DFT results

1. ordered SrSe$_{0.8}$S$_{0.2}$ (space group I4/mmm), at 300 K: r2SCAN+rVV10 a-axis phonon thermal conductivity κ$_{ph}$ 12 W/m-K, lattice thermal conductivity along [010] 12 W/m-K, lattice thermal conductivity κ$_{l}$ in the c direction 7.6 W/m-K